B2 RuAl (Pm-3m), -1.5% uniaxial strain along [001]
functional: PET-OMAD-S (machine-learned potential)
E(ε) − E(0): 1.797 meV/atom
stress along the uniaxial loading direction (positive for tension): -2.974 GPa

ScB7N8 (Cm), uniaxial [010] strain of +3%, laterally clamped
functional: SevenNet-0+D3(BJ) (machine-learned potential)
E(ε) − E(0): 15.97 meV/atom
stress along the uniaxial loading direction (positive for tension): 17.86 GPa

S (P3221), +1.5% (0001) biaxial strain, out-of-plane dimension fixed
functional: PET-OMAD-S+D3(BJ) (machine-learned potential)
E(ε) − E(0): 1.046 meV/atom
average of the two in-plane principal stresses (tension taken as positive): 0.513 GPa

Mo2S3Se, 2D form, +1% in-plane biaxial strain
functional: PET-OMat-S (machine-learned potential)
E(ε) − E(0): 2.744 meV/atom
average in-plane stress (tensile positive): 1.448 N/m